Calculated properties

K2PtH4 (I4/mmm) by PBEsol → volume 18 Å³ per atom
Ag3 Co1 (#65) by PBEsol → volume 15 Å³ per atom